DFT results

We ran LDA on NbAgCu4 [F-43m, cubic] and found that its lowest zone-center optical phonon frequency (negative if imaginary) is 117.5 cm^-1. We ran PBEsol on Ta5WV4 [P4/mmm, tetragonal] and found that its lowest zone-center optical phonon frequency (negative if imaginary) is 35.84 cm^-1. We ran PET-OMAD-S+D3(BJ) (machine-learned potential) on Ag2TeCl6 [R-3, rhombohedral] (under biaxial strain of -1% in the (11-20) plane) and found that its E_strain is 0.445 meV atom⁻¹ and its average of the two in-plane principal stresses (tension taken as positive) is -0.320 GPa. We ran HSE12 on VNi [Pm-3m, cubic] and found that its magnetic moment is 1.50 μ_B/atom. When In5GaP4Sb2 [Pmm2, orthorhombic] (under biaxial strain of -1.6% in the (010) plane) is calculated with M06-HF, the calculated smallest direct gap is 5.055 eV. When Fe4CoIn2 [R-3m, rhombohedral] is calculated with r2SCAN, the DOS within ~0.2 eV of EF is 0.577 states/eV per atom, the spin polarization ratio near the Fermi energy is -40.38 % and the largest local spin magnetic moment μ_spin is 2.749 μ_B. We ran PET-OMAD-S (machine-learned potential) on In5As2Sb3 [Imm2, orthorhombic] and found that its lowest zone-center optical phonon frequency (negative if imaginary) is 38.62 cm^-1. We ran PET-MAD-S 1.6 (machine-learned potential) on BeAg2F4 [I-42m, tetragonal] and found that its heat of formation is -2.15 eV atom⁻¹.